Within DFT (PBEsol), Ti_In in InN₃ScY (Imm2) (1/9 substitution) (remark: doubtful: it includes the strain energy of another functional's geometry) is found to have a ΔE_sub of -3.36 eV. Within r2SCAN meta-GGA, C_N in δ′-niobium nitride (1/18 substitution) (remark: doubtful: it includes the strain energy of another functional's geometry) is found to have a ΔE_sub of 1.31 eV. Within SevenNet-0 (machine-learned potential), Al_Mo (next to 6 S) in MoSSe (P6̄m2) (1/8 substitution) (remark: doubtful: it includes the strain energy of another functional's geometry) is found to have a ΔE_sub of 1.50 eV. Within DFT-LDA, Pb_Al in AlAsGaSb (R3m) (1/7 substitution) (remark: doubtful: it includes the strain energy of another functional's geometry) is found to have a ΔE_sub of 1.44 eV. Within DFT (PBEsol), Ti_Hf in CHfN₃Zr₃ (Pmmm) (1/4 substitution) is found to have a ΔE_sub of 0.51 eV. Within WC, Ga_Hg (next to 3 S and 1 Se) in Hg₂S₂Se₃Zn₃ (Cm) (1/6 substitution) (remark: doubtful: it includes the strain energy of another functional's geometry) is found to have a ΔE_sub of -0.16 eV. Mo_Cr in C15 Cr₂Nb (1/16 substitution) was studied in SevenNet-0 (machine-learned potential), where its ΔE_sub equals 0.06 eV. Hg_Al (11-fold site) in Al₃Cu₂ (P3̄m1) (+1.6% biaxial strain in the (0001) plane, 1/27 doping) was studied in DFT (PBE) (remark: doubtful), where its ΔE_sub equals 0.42 eV. Nb_Zr (site 1 of 2) in ordered Hf₀.₂₅Zr₀.₇₅O₂ (Amm2) (1/6 substitution) was studied in DFT (PBE), where its ΔE_sub equals 3.28 eV. A vanadium atom occupying a Hf lattice site in rock-salt hafnium carbide (Fm3̄m) (1/16 substitution) was studied in TPSS (remark: doubtful: it includes the strain energy of another functional's geometry), where its ΔE_sub equals 2.01 eV. Cl_Te in ordered Mg₀.₅Zn₀.₅Te (P4̄m2) (1/16 substitution) was studied in r2SCAN meta-GGA, where its ΔE_sub equals 0.61 eV. Pd_Au in 2H-gold (1/36 substitution) was studied in DFT (PBEsol), where its ΔE_sub equals -0.35 eV. Cl_Te in PtSeTe (P3m1) (1/9 substitution) was studied in PBE+D3(BJ), where its ΔE_sub equals 0.52 eV. Cd_Al (site 2 of 3) in Al₃Mg₅ (Amm2) (1/24 substitution) was studied in MACE-MPA-0 (machine-learned potential), where its ΔE_sub equals -0.15 eV. Within DFT-LDA, Hg substituting for Al in AlGaH6 (Imma) (1 in 4) is found to have a ΔE_sub of 2.49 eV. La_Zr in ordered Zr₀.₅Ti₀.₅Se₂ (P2/m) (+2.4% biaxial strain in the (100) plane, 1/4 doping) was studied in SevenNet-0 (machine-learned potential) (remark: doubtful: it includes the strain energy of another functional's geometry), where its ΔE_sub equals 0.17 eV.